First-principles data

Task: estimate the a calculation of effective masses (r2SCAN on HSE06+D3's structure, without spin-orbit coupling) result for trigonal CuScTe<sub>2</sub> in P3m1, no. 156.
Answer: m<sub>h</sub>* along the lightest direction 0.26 m_e, maximum eigenvalue of the hole effective-mass tensor 0.35 m_e, energy separation to the next band at the valence band maximum 0.00 eV, minimum interband spacing to the next-higher band over near-edge electron states 1.20 eV, smallest energy separation to the next band among states near the valence band maximum 0.00 eV and r2SCAN mean effective mass m* of the heavier carrier type 0.60 m_e